Calculated properties

With rev-vdW-DF2//r2SCAN+rVV10, we obtain for the reaction O-H* + SiMe2(NMe2)2 → O-SiMe2(NMe2)* + HNMe2 (SiMe2(NMe2)2 = bis(dimethylamino)dimethylsilane) on methyl-terminated amorphous SiO₂ with residual OH (2.8 Si-CH₃ and 1.4 OH per nm²), a model of SiOCH (1.45 nm² cell) (remark: not checked against measurements; one patch of a glass that a learned potential made; the slab may have a lower form) a ΔEr for forming the adsorbed products from the non-interacting reactants of -1.40 eV, a reaction energy from the separated reactants to the separated products of -1.01 eV and a by-product desorption energy of 0.39 eV.
Calculations on SiHCl₃(a) → SiHCl₂(a) + Cl(a) on the Ru(0001) facet with optB88-vdW//rev-vdW-DF2 (remark: not checked against measurements) yield a ΔE of reaction with adsorbates at infinite separation of -2.57 eV.
Calculations on the conversion of adsorbed CH₃C(CH₂)CH₂ and adsorbed oxygen into adsorbed CH₃C(CH)CH₂ and adsorbed OH on Mo(321) with r2SCAN+rVV10//rev-vdW-DF2 (remark: not checked against measurements) yield a ΔE of reaction with adsorbates at infinite separation of 0.50 eV.